When a neutral Ga interstitial in ScRhGaAl4 (space group P4/mmm) (28-atom cell, from the pure elements) is calculated with r²SCAN+SOC (remark: doubtful: a label or description may not fit the structure that was computed), the defect formation energy is 1.99 eV. We ran MS-PBEl on a neutral vacant Ga site (Va_Ga) in TiGaF5 (space group C2/c, No. 15) (supercell size: 28 atoms, reference: pure elements) (remark: doubtful: it includes the strain energy of another functional's geometry) and found that its defect formation energy is 0.74 eV. When a neutral vacant Mg site (Va_Mg) (12-fold site) in Ba2Mg17 (space group R-3m, No. 166) (38-atom simulation cell, Ba-rich chemical potentials) is calculated with MACE-MPA-0 (machine-learned potential), the defect formation energy is 0.83 eV. When neutral Co on the Mn site (Co_Mn) in MnCoSi2 (space group P4/mmm, No. 123) (supercell size: 32 atoms, reference: pure elements) is calculated with SOGGA (remark: doubtful: it includes the strain energy of another functional's geometry), the defect formation energy is 0.29 eV. When a neutral vacant Ba site (Va_Ba) in BaInTaO5 (space group C2/c, No. 15) (supercell size: 32 atoms, reference: pure elements) is calculated with HSE06, the defect formation energy is 9.98 eV. We ran HSE06+D3(BJ) on a neutral F interstitial defect (F_i) in La2H2Cl3I (space group P3m1, No. 156) (supercell size: 32 atoms, reference: pure elements) (remark: doubtful: it includes the strain energy of another functional's geometry) and found that its defect formation energy is -0.93 eV. We ran r²SCAN+D3(BJ) on a neutral vacant Se site (Va_Se) (site 4 of 4) in In5Ga3Se4S4 (space group P1, No. 1) (supercell size: 32 atoms, reference: pure elements) and found that its defect formation energy is 2.31 eV. We ran vdW-DF-cx on a neutral O interstitial defect (O_i) in La3Pt2Zn4 (space group C2/m, No. 12) (supercell size: 27 atoms, reference: pure elements) (remark: doubtful: it includes the strain energy of another functional's geometry) and found that its defect formation energy is -4.36 eV.